DFT results

r²SCAN gives ScMgAu2 [P4/mmm] an average volume per atom of 18.5 A^3/atom.